Computed values

With r2SCAN meta-GGA, we obtain for Sn5Ge4Si7 (space group Pm) a formation energy of 0.2 eV per atom. Calculations on the (110) surface of HfZn2Ga2 (space group Cmcm) (7.6 Å film) with r2SCAN meta-GGA yield a work function Φ of 4.0 eV. Calculations on phosphorus substituting for tellurium in Ba6S5Te (space group C2/m, #12) (1/4 substitution) with r2SCAN meta-GGA yield a total magnetization of the cell of 1 Bohr magnetons and a largest atomic spin magnetic moment of 0.715 Bohr magnetons. With r2SCAN meta-GGA, we obtain for the (100) Ag3MnS4 surface (space group I-42m, #121) (14.0 Å thick film) a specific surface energy of 0.4 J/m². Calculations on AlScGaN2P (space group Cm, #8) with HSE06 hybrid DFT yield a calculated E_gap of 1.8 eV. With PBEsol+DMFT, we obtain for the (10-10) surface of FeCo5 (space group P-62m) (3.7 Å film) a long-time d-shell moment in the paramagnet (maximum over sites) of 1.946 Bohr magnetons, a largest instantaneous d-electron local moment of 2.436 Bohr magnetons and a mass enhancement m*/m of 4.370. Calculations on ZnNiRuHf (space group Pmmm, #47) with r2SCAN meta-GGA yield a formation energy of -0.5 eV per atom. With DFT (PBEsol), we obtain for Ni2Ru4LuY5 (space group I4/mmm, #139) a polycrystalline P-wave velocity of 4.639 km/s, a shear sound speed (polycrystalline) of 2.442 km/s and a θD from the mean sound velocity of 307.0 K. Calculations on the (110) Sn3Pd4Mg2 surface (space group C2/m, #12) (7.8 Å thick film) with HSE06 hybrid DFT yield a work function Φ of 3.9 eV. With r2SCAN+rVV10, we obtain for the (0001) RhIr3 surface (space group P63/mmc, #194) (4.4 Å thick film) (remark: doubtful: it includes the strain energy of another functional's geometry) a specific surface energy of 2.7 J/m². Calculations on TiWNb2O8 (space group Cmmm, #65) with r2SCAN+rVV10 yield a volume of 11 Å³ per atom. Calculations on In substituting for Al in Ag2ZnAlTe4 (space group I-4) (1 in 4) with WC yield an electronic DOS in a window of about ±0.4 eV centered on the Fermi energy of 0.516 states/eV per atom. Calculations on Sn3Pd2Ca3 (space group C2/m, #12) with r2SCAN meta-GGA (remark: without LO-TO splitting) yield a highest Γ-point phonon frequency of 219 cm-1. With r2SCAN meta-GGA, we obtain for Gd3YO6 (space group R-3) a largest atomic spin magnetic moment of 6.912 Bohr magnetons. Calculations on InAu2Hf2 (space group P42/mnm, #136) with r2SCAN meta-GGA yield an electronic DOS in a window of about ±0.4 eV centered on the Fermi energy of 0.512 states/eV per atom. With r2SCAN+rVV10, we obtain for a neutral Al vacancy in TiCoNi2Al4 (space group P4/mmm) (32-atom cell, from the pure elements) (remark: doubtful: it includes the strain energy of another functional's geometry) a formation enthalpy of 2.3 eV. Calculations on the (10-10) SnZnF6 surface (space group R-3, #148) (7.6 Å thick film) with DFT (PBEsol) yield a conduction band minimum below the vacuum level of 6.3 eV. With rev-vdW-DF2, we obtain for palladium substituting for calcium in rocksalt CaO (space group Fm-3m, #225) (1/16 substitution) a total magnetization of the cell of 1.999 Bohr magnetons and a largest atomic spin magnetic moment of 1.164 Bohr magnetons. Calculations on the (10-10) In2CuNi2 surface (space group P-3m1, #164) (14.3 Å thick film) with DFT (PBEsol) yield a specific surface energy of 1.7 J/m². Calculations on a neutral indium-on-phosphorus antisite (site 1 of 3) in Al2In4P3As3 (space group P3m1, #156) (periodic cell with 48 atoms) with HSE06 hybrid DFT yield a calculated E_gap (HOMO-LUMO) of 0.000 eV. With rVV10, we obtain for chromium substituting for antimony (site 3 of 3) in SbTe (space group P-3m1, #164) (1/18 substitution) a calculated E_gap (HOMO-LUMO) of 0.000 eV. With DFT (PBEsol), we obtain for germanium substituting for bismuth (site 3 of 3) in BiTeO4 (space group C2, #5) (1/4 substitution) a total magnetization of the cell of 1 Bohr magnetons and a largest atomic spin magnetic moment of 0.184 Bohr magnetons. With SCAN+rVV10, we obtain for scandium substituting for strontium in cubic perovskite SrCsF3 (1/8 substitution) (remark: doubtful: the moment doesn't fit the electron count, so bands are partly filled on this k-mesh) a total magnetization of the cell of 0.746 Bohr magnetons and a largest atomic spin magnetic moment of 0.552 Bohr magnetons. Calculations on InZnBa2 (space group Fm-3m, #225) with HSE06 hybrid DFT (remark: doubtful: it includes the strain energy of another functional's geometry) yield a formation energy of -0.3 eV per atom. Calculations on the (100) ordered AlP0.4Sb0.6 surface (space group Imm2, #44) (6.2 Å thick film) with r2SCAN meta-GGA yield an ionization potential (IP) of 5.3 eV. With r2SCAN meta-GGA, we obtain for the (101) surface of Ba5CaMg4 (space group P4/mmm) (12.7 Å film) (remark: doubtful) an electronic DOS in a window of about ±0.2 eV centered on the Fermi energy of 1.145 states/eV per atom. With AM05, we obtain for the (110) Co3MoW2 surface (space group Pmm2, #25) (8.5 Å thick film) an electronic DOS in a window of about ±0.2 eV centered on the Fermi energy of 1.291 states/eV per atom. With HISS, we obtain for InRh4Se8 (space group I-4m2, #119) an electronic DOS in a window of about ±0.4 eV centered on the Fermi energy of 0.439 states/eV per atom. With r2SCAN+SOC, we obtain for BaSrCdPBi (space group Cmc21, #36) (remark: doubtful: it includes the strain energy of another functional's geometry) a formation energy of -1.0 eV per atom. With PET-OMat-S (machine-learned potential), we obtain for a neutral Ge vacancy in HfGeSiN4 (space group I212121) (28-atom cell, from the pure elements) (remark: doubtful: the cell, or its vacuum, may be too small for this result) a formation enthalpy of 5.1 eV. Calculations on Cr substituting for Al (site 2 of 3) in Al4CO4 (space group Cmc21) (1 in 24) with r2SCAN meta-GGA yield a total magnetization of the cell of 3 Bohr magnetons and a largest atomic spin magnetic moment of 2.473 Bohr magnetons. With DFT (PBEsol), we obtain for calcium substituting for copper in ZnCu2GeTe4 (space group I-42m, #121) (1/10 substitution) (remark: doubtful) a substitution energy of -1.5 eV.